With r²SCAN, we obtain for an O vacancy holding one H (charge +1) in InGaZnO4 (amorphous, low density, 4.75 g/cm³) (remark: not checked against measurements; a learned potential made the glass; without the cell's charged background, about 0.2 eV higher per unit of positive charge; with the core hole its sign may differ; some sites include a lasting rearrangement of the glass) an initial-state O 1s core-level shift (CLS) in binding energy versus the same atoms in the pristine host, averaged first over O within a 4 Å radius of the defect and then over 24 defect sites of 0.17 eV, a minimum over 24 defect sites of the mean initial-state O 1s core-level binding-energy shift of O atoms within 4 Å of the defect, relative to the same atoms without the defect of -0.10 eV and a defect-induced change in the average initial-state 1s binding energy of the same oxygen atoms within 4 Å of the defect (maximum across 24 sites) of 0.38 eV.

Calculations on an O atom (bonded to 1 In, 1 Ga and 1 Zn; 3.54 Å from the defect) at interstitial H (charge -1; as a hydroxyl; nearest metals Zn at 2.4 Å, Ga at 2.6 Å, In at 2.7 Å, In at 2.8 Å and Ga at 3.0 Å) in amorphous In-Ga-Zn-O (In:Ga:Zn = 2:3:1) with r²SCAN (remark: not checked against measurements; a learned potential made the glass; it may ionize in a larger cell; metals trap two of the electrons, and in HSE06 such forms are almost never as stable as charge +1; without the cell's charged background, about 0.2 eV higher per unit of positive charge; with the core hole its sign may differ) yield an initial-state ΔBE(O 1s) vs. the O mean in the defect-free film of -0.30 eV and a change in the atom's initial-state O 1s binding energy on introducing the defect of -0.10 eV.

With r²SCAN, we obtain for an O atom (bonded to 2 In and 1 Ga; 2.98 Å from the defect) at an O vacancy (charge 0; the missing O was bonded to 1 In, 1 Ga and 1 Zn; nearest metals Zn at 1.5 Å, Ga at 1.7 Å, In at 2.5 Å, In at 3.1 Å and Ga at 3.4 Å) in amorphous In-Ga-Zn oxide (In:Ga:Zn = 3:2:1) (remark: not checked against measurements; a learned potential made the glass; with the core hole its sign may differ) an initial-state ΔBE(O 1s) vs. the O mean in the defect-free film of 0.27 eV and a change in the atom's initial-state O 1s binding energy on introducing the defect of -0.08 eV.

With r²SCAN, we obtain for an O atom (bonded to 1 Ga and 2 Zn; 3.51 Å from the defect) at an O vacancy with one H 4.0 Å away (charge -1; as H on metal; the missing O was bonded to 1 Ga and 2 Zn; the metals nearest to the vacant site are Zn at 1.4 Å, Zn at 1.7 Å, Ga at 2.1 Å, Ga at 3.1 Å and Zn at 3.2 Å) in amorphous Ga-Zn oxide (Ga:Zn = 1:2) (remark: not checked against measurements; a learned potential made the glass; metals trap two of the electrons, and in HSE06 such forms are almost never as stable as charge +1; without the cell's charged background, about 0.2 eV higher per unit of positive charge; with the core hole its sign may differ) an initial-state ΔBE(O 1s) vs. the O mean in the defect-free film of -0.42 eV and a change in the atom's initial-state O 1s binding energy on introducing the defect of 0.02 eV.

With r²SCAN, we obtain for an O atom (bonded to 2 Ga and 1 Zn; 3.11 Å from the defect) at an O vacancy (charge 0; the missing O was bonded to 2 Ga and 1 Zn; nearest metals Ga at 1.4 Å, Ga at 1.6 Å, Zn at 2.4 Å, Ga at 3.1 Å and Ga at 3.3 Å) in amorphous Ga-Zn oxide (Ga:Zn = 2:1) (remark: not checked against measurements; a learned potential made the glass; with the core hole its sign may differ) an initial-state ΔBE(O 1s) vs. the O mean in the defect-free film of 0.30 eV and a change in the atom's initial-state O 1s binding energy on introducing the defect of 0.05 eV.

With r²SCAN, we obtain for an O atom (bonded to 2 Ga and 1 Zn; 3.99 Å from the defect) at interstitial H (charge +1; as a hydroxyl; nearest metals Ga at 2.4 Å, Zn at 2.6 Å, Ga at 2.6 Å, Zn at 3.1 Å and Ga at 3.1 Å) in amorphous oxide of Ga and Zn in the atomic ratio 5:1 (remark: not checked against measurements; a learned potential made the glass; includes a lasting rearrangement of the glass; without the cell's charged background, about 0.2 eV higher per unit of positive charge; with the core hole its sign may differ) an initial-state ΔBE(O 1s) vs. the O mean in the defect-free film of 0.34 eV and a change in the atom's initial-state O 1s binding energy on introducing the defect of 0.43 eV.

Calculations on an O atom (bonded to 2 Ga and 1 Zn; 3.75 Å from the defect) at an O vacancy holding one H (charge +1; as H on metal; the missing O was bonded to 1 In and 2 Ga; nearest metals Ga at 2.0 Å, In at 2.1 Å, Ga at 2.2 Å, Ga at 3.1 Å and In at 3.6 Å) in amorphous In-Ga-Zn-O (In:Ga:Zn = 1:4:1) with r²SCAN (remark: not checked against measurements; a learned potential made the glass; without the cell's charged background, about 0.2 eV higher per unit of positive charge; with the core hole its sign may differ) yield an initial-state ΔBE(O 1s) vs. the O mean in the defect-free film of -0.13 eV and a change in the atom's initial-state O 1s binding energy on introducing the defect of -0.17 eV.

Calculations on an O atom (bonded to 1 In and 2 Ga; 3.97 Å from the defect) at interstitial H (charge +1; as a hydroxyl; nearest metals Ga at 2.4 Å, Ga at 2.5 Å, In at 2.5 Å, Ga at 2.7 Å and Ga at 3.3 Å) in amorphous oxide of In and Ga in the atomic ratio 1:5 with r²SCAN (remark: not checked against measurements; a learned potential made the glass; without the cell's charged background, about 0.2 eV higher per unit of positive charge; with the core hole its sign may differ) yield an initial-state ΔBE(O 1s) vs. the O mean in the defect-free film of 0.41 eV and a change in the atom's initial-state O 1s binding energy on introducing the defect of 0.12 eV.

With r²SCAN, we obtain for an O atom (bonded to 3 Ga; 2.90 Å from the defect) at an O vacancy holding one H (charge -1; as H on metal; the missing O was bonded to 1 In and 2 Ga; nearest metals Ga at 1.7 Å, Ga at 1.9 Å, In at 2.2 Å, In at 3.2 Å and Ga at 3.5 Å) in amorphous oxide of In and Ga in the atomic ratio 1:2 (remark: not checked against measurements; a learned potential made the glass; the structure isn't a minimum in HSE06; metals trap two of the electrons, and in HSE06 such forms are almost never as stable as charge +1; without the cell's charged background, about 0.2 eV higher per unit of positive charge; with the core hole its sign may differ) an initial-state ΔBE(O 1s) vs. the O mean in the defect-free film of 0.42 eV and a change in the atom's initial-state O 1s binding energy on introducing the defect of 0.04 eV.

With r²SCAN, we obtain for an O atom (bonded to 3 Ga; 3.00 Å from the defect) at an O vacancy (charge 0; the missing O was bonded to 3 Ga; nearest metals Ga at 1.6 Å, Ga at 1.7 Å, Ga at 1.8 Å, Ga at 3.2 Å and Ga at 3.4 Å) in amorphous form of Ga2O3 (remark: not checked against measurements; a learned potential made the glass; with the core hole its sign may differ) an initial-state ΔBE(O 1s) vs. the O mean in the defect-free film of 0.18 eV and a change in the atom's initial-state O 1s binding energy on introducing the defect of -0.02 eV.